| formula | space group | theory | Sn-site bond distance averaged over the first neighbor shell [angstrom] |
|---|---|---|---|
| ordered Sn<sub>2.5</sub>Ge<sub>1.5</sub>C | Cm, No. 8 | r2SCAN | 2.267 |